Computed values

Formula	System	Method	Remark	Chemisorption or physisorption energy (negative if bound) [eV]	E_ads − E_ads(clean surface), positive if weaker [eV]
N2H4 on Mo(321) with 6.3 preadsorbed I atoms per nm²	in-plane cell area 1.11 nm²	r2SCAN+rVV10//rev-vdW-DF2	the same calculation in rev-vdW-DF2 missed its lab check on clean surfaces	-1.54	0.51